{"formula": "rutile GeO2", "case": "(001)-plane biaxial strain: -3.6%, cell clamped out of plane", "xc": "PBE", "E_strain [meV per atom]": 34.51, "average in-plane stress (σxx + σyy)/2 (tensile > 0) [GPa]": -17.16}